Calculated properties

* a free-standing (100) film of 6 cation layers cut from polar orthorhombic (Pca21) ZrO2, polar axis c, with 2 × (O replaced by 2 F) on each face per 26 Å² cell: r2SCAN on r2SCAN+rVV10 geometries (remark: not checked against measurements; the bare film is only metastable) E_sub per substitution of 2 F for one O on the pristine slab, using HF and producing H2O (negative when energetically favoured) -2.204 eV
* freestanding HfO2 membrane with (001) faces and 6 cation layers, derived from the tetragonal P42/nmc polymorph, indexed on a 3.6 × 3.6 × 5.2 Å cell, with 1 × (O replaced by NH) on each face per 25 Å² cell: r2SCAN on r2SCAN+rVV10 geometries (remark: not checked against measurements; the bare film is only metastable; it may have no barrier to the lower form; only metastable) surface functionalization energy per O replaced by NH (from the bare film, reactant NH3, byproduct H2O, negative if downhill) 1.028 eV
* unsupported 8-cation-layer (011) slab cleaved from ferroelectric o-Hf0.5Zr0.5O2 (Pca21), polar axis c, Hf and Zr in alternate planes, with 3 H2O taken up on each face and 1 × (H⁺ taken off on the positive face and H⁺ added on the negative face) per 37 Å² cell: r2SCAN+rVV10 (remark: not checked against measurements; the bare film is only metastable) total adsorption energy E_ads of H2O per cell, referenced to the clean film (negative = exothermic) -10.047 eV